| crystal | symmetry | theory | result |
|---|---|---|---|
| SrAg4In4 | I4/m, no. 87 | r2SCAN | interband ε2 (0.5 eV) 67; interband ε2 (0.75 eV) 50; interband ε2 (1 eV) 47; interband ε2 (1.25 eV) 41; interband ε2 (1.5 eV) 36; interband ε2 (2 eV) 27 |
| Tm2NiSn6 | Cmmm, no. 65 | r2SCAN | reflectance (450 nm) 54 %; reflectance (550 nm) 58 %; reflectance (633 nm) 62 %; reflectance (650 nm) 62 % |
| Pd2ZrAl | P6_3/mmc, no. 194 | r2SCAN | plasma frequency 4.54 eV; rms Fermi velocity 4.42 ×10⁵ m/s; resistivity times mean free path 11.5 ×10⁻¹⁶ Ω m²; lowest plasma frequency 3.80 eV; highest plasma frequency 4.87 eV; resistivity times mean free path along best axis 10.2 ×10⁻¹⁶ Ω m² |
| Cs2TcOF5 | I4mm | r2SCAN | magnetisation 0.12 T |
| LaV2Ir2 | I4/mmm, no. 139 | r2SCAN | reflectance (450 nm) 43 %; reflectance (550 nm) 55 %; reflectance (633 nm) 55 %; reflectance (650 nm) 55 % |
| Y2CuSe | Cmcm, no. 63 | r2SCAN | plasma frequency 2.97 eV; rms Fermi velocity 3.88 ×10⁵ m/s; resistivity times mean free path 23.2 ×10⁻¹⁶ Ω m²; lowest plasma frequency 1.76 eV; highest plasma frequency 3.55 eV; resistivity times mean free path along best axis 16.6 ×10⁻¹⁶ Ω m² |
| RuOBr2 | Immm, no. 71 | HSE06 | theoretical least direct gap 1.85 eV |
| PbTa3S6 | P6_3/mcm, no. 193 | r2SCAN | states at the Fermi level per eV per atom of its element (Pb 6s) 0.004; states at the Fermi level per eV per atom of its element (Pb 6p) 0.11; states at the Fermi level per eV per atom of its element (Ta 5d) 0.66; states at the Fermi level per eV per atom of its element (S 3p) 0.067 |
| CaPd2Sn3 | C2/m, no. 12 | r2SCAN | nearest neighbours (Pd–Sn) 2.66 Å; nearest neighbours (Ca–Sn) 3.25 Å |
| CaRhP2O7 | Imma, no. 74 | r2SCAN | volume 12.2 Å³/atom |
| Cs2Al2O(PO4)2 | P-1, no. 2 | r2SCAN | mean electron mass 0.47 m_e |
| ZrRh3Si2 | C2/m, no. 12 | r2SCAN | mean interband ε2 from 800 to 2500 nm 35 |